First-principles data

* zinc-blende SiGe, Fe atom occupying a Si lattice site, an ordered alloy, charge -1, spin 5/2, about Td symmetry, nucleus: Ge with 4 Si at 2.39 to 2.40 Å, 6.06 Å from the atom with the most spin, mean of 12 alike: PBEsol on HSE06 geometries (remark: the ground state is unsure) net spin on the atom (in its Voronoi cell) 0.021 electrons
* cubic Y2O3 (Ia-3), Fe on Y's site, charge 0, spin 5/2, on the Y site with 6 O at a mean 2.28 Å, about S6 symmetry, nucleus: Fe with 6 O at 2.12 to 2.13 Å, part of the defect and with the most spin: hybrid DFT (HSE06) net spin on the atom (in its Voronoi cell) 4.328 electrons, net s spin on the atom (in its PAW sphere) 0.014 electrons, net p spin on the atom (in its PAW sphere) 0.013 electrons, net d spin on the atom (in its PAW sphere) 4.249 electrons
* hafnium zirconium oxide (HfZrO$_4$) (Pc), Mn atom occupying a Hf lattice site, polar orthorhombic phase, Hf and Zr in alternate (001) planes, charge -2, spin 5/2, about C1 symmetry, nucleus: Mn with 6 O at 2.09 to 2.34 Å, part of the defect and with the most spin: r2SCAN on HSE06 geometries net spin on the atom (in its Voronoi cell) 4.618 electrons
* diamond cubic Si (Fd$\bar{3}$m), complex of substitutional Se and substitutional Ge, charge +1, spin 1/2, about C3v symmetry, nucleus: Se with 3 Si at 2.49 to 2.51 Å and 1 Ge at 2.66 Å, part of the defect, 2.66 Å from the atom with the most spin: r2SCAN on HSE06 geometries (remark: probably depends on the cell's size) net spin on the atom (in its Voronoi cell) 0.020 electrons
* 4H-SiC, complex of a C interstitial and a S atom occupying a C lattice site, 4H polytype, charge +1, spin 1/2, on the hexagonal site of C, about C1 symmetry, nucleus: Si with 4 C at 1.86 to 1.89 Å, 2.25 Å from the atom with the most spin: hybrid DFT (HSE06) net spin on the atom (in its Voronoi cell) 0.030 electrons, net s spin on the atom (in its PAW sphere) 0.003 electrons, net p spin on the atom (in its PAW sphere) -0.001 electrons, net d spin on the atom (in its PAW sphere) 0.014 electrons
* beta-Si$_3$N$_4$ (P6$_3$/m), complex of a Ti atom occupying a Si lattice site and a P atom occupying a Si lattice site, charge 0, spin 1/2, about C1 symmetry, nucleus: Si with 4 N at 1.67 to 1.76 Å, 2.95 Å from the atom with the most spin: hybrid DFT (HSE06) net spin on the atom (in its Voronoi cell) 0.005 electrons, net s spin on the atom (in its PAW sphere) 0.002 electrons, net p spin on the atom (in its PAW sphere) 0.002 electrons, net d spin on the atom (in its PAW sphere) 0.002 electrons
* orthorhombic Si$_2$N$_2$O (Cmc2$_1$), vanadium atom occupying a Si lattice site, charge -2, spin 3/2, about C1 symmetry, nucleus: Si with 1 O at 1.63 Å and 3 N at 1.63 to 1.75 Å, 3.06 Å from the atom with the most spin: hybrid DFT (HSE06) net spin on the atom (in its Voronoi cell) 0.015 electrons, net s spin on the atom (in its PAW sphere) 0.003 electrons, net p spin on the atom (in its PAW sphere) 0.005 electrons, net d spin on the atom (in its PAW sphere) 0.003 electrons
* rutile SnO$_2$, Tc atom occupying a Sn lattice site, charge +1, spin 1, about C2h symmetry, nucleus: Tc with 6 O at 1.94 to 1.99 Å, part of the defect and with the most spin: DD-PBE0 on HSE06 geometries net spin on the atom (in its Voronoi cell) 1.612 electrons
* A-La$_2$O$_3$, complex of interstitial H and a Zr atom occupying a La lattice site, charge +1, spin 1/2, about C1 symmetry, nucleus: Zr with 5 O at 2.05 to 2.22 Å and 1 H at 2.42 Å, part of the defect, 2.42 Å from the atom with the most spin: hybrid DFT (HSE06) (remark: this charge is never the stable one) net spin on the atom (in its Voronoi cell) 0.287 electrons, net s spin on the atom (in its PAW sphere) 0.047 electrons, net p spin on the atom (in its PAW sphere) 0.010 electrons, net d spin on the atom (in its PAW sphere) 0.174 electrons, net f spin on the atom (in its PAW sphere) 0.001 electrons
* rock-salt MgO, complex of a Sc atom occupying a Mg lattice site and a Sc atom occupying a Mg lattice site, charge 0, spin 1, about D2h symmetry, nucleus: O with 5 Mg at 2.07 to 2.12 Å and 1 Sc at 2.25 Å, 2.25 Å from the atom with the most spin, mean of 4 alike: r2SCAN on HSE06 geometries net spin on the atom (in its Voronoi cell) 0.018 electrons
* wurtzite GaN (P63mc), Mn on Ga's site next to P on N's site, charge +2, spin 1, about C3v symmetry, nucleus: P with 1 Mn at 2.16 Å and 3 Ga at 2.27 Å, part of the defect, 2.16 Å from the atom with the most spin: hybrid DFT (HSE06) net spin on the atom (in its Voronoi cell) -0.128 electrons, net s spin on the atom (in its PAW sphere) -0.006 electrons, net p spin on the atom (in its PAW sphere) -0.094 electrons, net d spin on the atom (in its PAW sphere) 0.008 electrons
* ferroelectric orthorhombic HfO$_2$, W atom occupying a Hf lattice site, charge 0, spin 1, about C1 symmetry, nucleus: Hf with 7 O at 2.04 to 2.24 Å, 3.43 Å from the atom with the most spin: r2SCAN on HSE06 geometries (remark: the electron may be partly the host's own) net spin on the atom (in its Voronoi cell) 0.005 electrons
* cubic diamond (C), substitutional Ag, charge +1, spin 1, about C3v symmetry, nucleus: C with 4 C at 1.48 to 1.56 Å, 1.48 Å from the atom with the most spin, mean of 6 alike: r2SCAN on HSE06 geometries net spin on the atom (in its Voronoi cell) 0.005 electrons
* α-Al$_2$O$_3$, complex of a Si atom occupying an Al lattice site and a N atom occupying an O lattice site, charge -1, spin 1/2, about C1 symmetry, nucleus: Si with 1 N at 1.68 Å and 2 O at 1.76 to 1.77 Å, part of the defect and with the most spin: r2SCAN on HSE06 geometries (remark: this charge is never the stable one) net spin on the atom (in its Voronoi cell) 0.533 electrons
* monoclinic ZrO$_2$ (P2$_1$/c), complex of a Ge atom occupying a Zr lattice site and a F atom occupying an O lattice site, charge 0, spin 1/2, on the O site with 3 Zr at a mean 2.09 Å, about C1 symmetry, nucleus: F with 2 Zr at 2.10 to 2.22 Å, part of the defect, 2.48 Å from the atom with the most spin: PBEsol on HSE06 geometries (remark: this charge is never the stable one) net spin on the atom (in its Voronoi cell) 0.039 electrons
* cubic In$_2$O$_3$, Hg atom occupying an In lattice site, charge 0, spin 1/2, on the In site with 6 O at a mean 2.19 Å, about C2 symmetry, nucleus: Hg with 4 O at 2.13 to 2.25 Å, part of the defect, 2.13 Å from the atom with the most spin: DD-PBE0 on HSE06 geometries net spin on the atom (in its Voronoi cell) 0.211 electrons
* zinc-blende GaP (F$\bar{4}$3m), complex of a vacant P site and a N atom occupying a P lattice site, charge 0, spin 1/2, about C1 symmetry, nucleus: P with 4 Ga at 2.35 to 2.45 Å, 2.45 Å from the atom with the most spin: DD-PBE0 on HSE06 geometries (remark: this charge is never the stable one) net spin on the atom (in its Voronoi cell) 0.062 electrons
* HfSiO4 (I41/amd), Co on Hf's site, charge -2, spin 3/2, about Cs symmetry, nucleus: Hf with 8 O at 2.04 to 2.33 Å, 3.5 Å from the atom with the most spin: r2SCAN on HSE06 geometries net spin on the atom (in its Voronoi cell) 0.001 electrons
* zincite (ZnO), complex of a Ga atom occupying a Zn lattice site and a Cu atom occupying a Zn lattice site, charge +1, spin 1/2, about C1 symmetry, nucleus: Cu with 4 O at 1.91 to 2.20 Å, part of the defect and with the most spin: DD-PBE0 on HSE06 geometries net spin on the atom (in its Voronoi cell) 0.779 electrons
* rutile GeO$_2$ (P4$_2$/mnm), Pt atom occupying a Ge lattice site, charge +1, spin 1/2, about D2h symmetry, nucleus: Pt with 6 O at 1.91 to 1.95 Å, part of the defect and with the most spin: DD-PBE0 on HSE06 geometries net spin on the atom (in its Voronoi cell) 0.437 electrons
* α-quartz SiO$_2$, complex of interstitial Na and a Hf atom occupying a Si lattice site, charge 0, spin 1/2, about C1 symmetry, nucleus: Hf with 4 O at 1.95 to 2.03 Å, part of the defect and with the most spin: hybrid DFT (HSE06) (remark: this charge is never the stable one) net spin on the atom (in its Voronoi cell) 0.579 electrons, net s spin on the atom (in its PAW sphere) 0.020 electrons, net p spin on the atom (in its PAW sphere) 0.003 electrons, net d spin on the atom (in its PAW sphere) 0.373 electrons
* zinc-blende InP (F-43m), Ga on P's site, charge 0, spin 1, about C3v symmetry, nucleus: In with 4 P at 2.56 Å, 4.92 Å from the atom with the most spin, mean of 3 alike: hybrid DFT (HSE06) (remark: the ground state is unsure) net spin on the atom (in its Voronoi cell) -0.002 electrons, net s spin on the atom (in its PAW sphere) -0.001 electrons, net p spin on the atom (in its PAW sphere) -0.003 electrons, net d spin on the atom (in its PAW sphere) 0.001 electrons
* diamond-cubic Ge (Fd-3m), S on Ge's site next to interstitial O, at the measured lattice, charge +1, spin 1/2, about C1 symmetry, nucleus: Ge with 4 Ge at 2.43 to 2.45 Å, 2.43 Å from the atom with the most spin: PBEsol on HSE06 geometries net spin on the atom (in its Voronoi cell) 0.029 electrons
* rutile TiO$_2$, Ni atom occupying a Ti lattice site, charge -2, spin 1, about D2h symmetry, nucleus: Ti with 6 O at 1.87 to 2.01 Å, 2.9 Å from the atom with the most spin, mean of 2 alike: PBEsol on HSE06 geometries net spin on the atom (in its Voronoi cell) 0.001 electrons